Computed values

Task: estimate the HSE06 hybrid DFT result for a neutral S-on-Se antisite in a sheet of NbWS3Se (36-atom cell).
Answer: density of states within about 0.4 eV of the Fermi level 0.288 states/eV per atom

Q: What does rVV10 give for As substituting for S (next to 1 Hf and 2 Sn) in Hf2NbSnS8 [P2/m] (1 in 16)?
A: The density of states within about 0.4 eV of the Fermi level is 0.253 states/eV per atom.

Task: estimate the r2SCAN meta-GGA result for a nanosheet of VNb3Te8 (remark: not the ground state).
Answer: density of states within about 0.4 eV of the Fermi level 0.414 states/eV per atom, spin polarisation near the Fermi level 12.29 % and largest spin moment on one atom 2.116 μB

Q: What does HSE06 hybrid DFT give for Sc6Ir5Pt [Cmmm]?
A: The density of states within about 0.4 eV of the Fermi level is 0.241 states/eV per atom.

Task: estimate the r2SCAN-L result for a gallium-for-tin substitution (GaSn) in PtSnS2Te2 [P3m1, trigonal] (25% Ga).
Answer: density of states within about 0.4 eV of the Fermi level 0.214 states/eV per atom

Q: What does r2SCAN meta-GGA give for neutral interstitial rhodium (Rh_i) in RhLaSr2 [Cm, monoclinic] (36-atom cell)?
A: The density of states within about 0.4 eV of the Fermi level is 0.714 states/eV per atom.

Q: What does HSE06 hybrid DFT give for a cadmium-for-silver substitution (CdAg) in AgRhTe4 [P2/m, monoclinic] (1 in 4)?
A: The density of states within about 0.4 eV of the Fermi level is 0.278 states/eV per atom.

Task: estimate the r2SCAN meta-GGA result for ordered Ta0.25Nb0.75P [Cm, monoclinic].
Answer: density of states within about 0.4 eV of the Fermi level 0.477 states/eV per atom and energy of mixing from TaP and NbP in the Cmcm structure 0.078 meV/atom

Q: What does AM05 give for Hg substituting for In in MgPt2In [P4/mmm] (1 in 8)?
A: The density of states within about 0.4 eV of the Fermi level is 0.276 states/eV per atom.

Q: What does r2SCAN meta-GGA give for a platinum-for-cobalt substitution (PtCo) (site 3 of 6) in Cu7AgCo6 [Amm2, orthorhombic] (8.33% Pt)?
A: The density of states within about 0.4 eV of the Fermi level is 0.606 states/eV per atom, the spin polarisation near the Fermi level is -50.77 %, the net spin moment of the cell is 20.69 μB and the largest spin moment on one atom is 2.005 μB.

Q: What does DFT (PBEsol) give for a germanium-for-gallium substitution (GeGa) in GaCuAg [P-6m2, hexagonal] (1 in 12)?
A: The density of states within about 0.4 eV of the Fermi level is 0.284 states/eV per atom.

Q: What does DFT (PBEsol) give for Al9Fe2Ba [P6/mmm, hexagonal]?
A: The density of states within about 0.4 eV of the Fermi level is 0.590 states/eV per atom.

Task: estimate the r2SCAN meta-GGA result for NbMo2WC4 [Imm2, orthorhombic].
Answer: density of states within about 0.4 eV of the Fermi level 0.400 states/eV per atom

Q: What does WC give for Cu6InSn [P-6m2]?
A: The density of states within about 0.4 eV of the Fermi level is 0.286 states/eV per atom.

Task: estimate the DFT (PBEsol) result for GaNiZr4 [I422, tetragonal].
Answer: density of states within about 0.4 eV of the Fermi level 1.116 states/eV per atom

Task: estimate the r2SCAN meta-GGA result for a neutral vacant gallium site (VGa) in GaAuBa3 [Fmmm, orthorhombic] (30-atom cell).
Answer: density of states within about 0.4 eV of the Fermi level 0.834 states/eV per atom

Q: What does WC give for In2AuSc3 [P4/mmm, tetragonal]?
A: The density of states within about 0.4 eV of the Fermi level is 0.890 states/eV per atom.

Q: What does HSE12 give for a zinc-for-palladium substitution (ZnPd) in GaNiPd [P4/nmm, tetragonal] (1 in 8)?
A: The density of states within about 0.4 eV of the Fermi level is 0.274 states/eV per atom.

Task: estimate the rVV10 result for W3TaSe7Te [P3m1, trigonal] (remark: doubtful: the cells may be in different spin or electronic states, so their differences needn't come from the stated change).
Answer: density of states within about 0.4 eV of the Fermi level 0.274 states/eV per atom

Q: What does r2SCAN meta-GGA give for a neutral vacant zinc site (VZn) (site 4 of 5) in Zn7AuY2 [P-4m2, tetragonal] (30-atom cell)?
A: The density of states within about 0.4 eV of the Fermi level is 0.506 states/eV per atom.

Task: estimate the TM result for a neutral vacant copper site (VCu) (next to 12 Cu) in Cu7Rh [Fm-3m, cubic] (32-atom cell) (remark: doubtful: the k-mesh, or the interpolation on it, may be too coarse).
Answer: density of states within about 0.4 eV of the Fermi level 0.518 states/eV per atom

Task: estimate the HSE06 hybrid DFT result for neutral interstitial indium (In_i) in InZr6Hf [P-6m2, hexagonal] (24-atom cell).
Answer: density of states within about 0.4 eV of the Fermi level 0.709 states/eV per atom

Q: What does DFT (PBEsol) give for Al5Rh4Nb [P4/mmm, tetragonal]?
A: The density of states within about 0.4 eV of the Fermi level is 0.353 states/eV per atom.

Task: estimate the DFT (PBEsol) result for neutral antisite tin on the hafnium sublattice (SnHf) (6-fold site) in SnHf3N2 [P63/mmc, hexagonal] (36-atom cell).
Answer: density of states within about 0.4 eV of the Fermi level 0.302 states/eV per atom

Q: What does HSE12s give for a neutral Hf vacancy (next to 2 Ga, 2 Hf and 10 Zn) in Hf2Zn3Ga [Pmm2] (36-atom cell)?
A: The density of states within about 0.4 eV of the Fermi level is 0.372 states/eV per atom.

Q: What does r2SCAN meta-GGA give for neutral antisite aluminum on the lanthanum sublattice (AlLa) (site 1 of 4) in Sn2AlLa9 [P4/mmm, tetragonal] (24-atom cell)?
A: The density of states within about 0.4 eV of the Fermi level is 1.077 states/eV per atom.

Q: What does HSE06 hybrid DFT give for a neutral Zn-on-Ru antisite (next to 6 Ru, 6 Si and 2 Zn) in Ru6ZnSi5 [C2/m] (24-atom cell)?
A: The density of states within about 0.4 eV of the Fermi level is 0.188 states/eV per atom.

Task: estimate the DFT (PBEsol) result for a neutral Co-on-Fe antisite in FeCo2 [P4/mmm] (24-atom cell).
Answer: density of states within about 0.4 eV of the Fermi level 1.089 states/eV per atom, spin polarisation near the Fermi level -69.17 %, net spin moment of the cell 48.03 μB and largest spin moment on one atom 2.707 μB

Q: What does r2SCAN+rVV10 give for Cu4PdYb [F-43m, cubic]?
A: The density of states within about 0.4 eV of the Fermi level is 2.197 states/eV per atom.

Task: estimate the DFT (PBEsol) result for a neutral vacant platinum site (VPt) (next to 2 Ni and 10 Pt) in Ni5Pt7 [P2/m, monoclinic] (24-atom cell) (remark: doubtful: it relaxed to a cell whose proportions differ from the given one's by over 8%).
Answer: density of states within about 0.4 eV of the Fermi level 1.531 states/eV per atom, spin polarisation near the Fermi level -34.47 %, net spin moment of the cell 9.976 μB and largest spin moment on one atom 0.765 μB

Q: What does DFT (PBEsol) give for Pd substituting for Ir in ZrIr2Zn [Fm-3m] (1 in 16)?
A: The density of states within about 0.4 eV of the Fermi level is 0.314 states/eV per atom.

Task: estimate the DFT-LDA result for a neutral vacant copper site (VCu) (site 1 of 2) in GaCu6Au [P-6m2, hexagonal] (24-atom cell).
Answer: density of states within about 0.4 eV of the Fermi level 0.288 states/eV per atom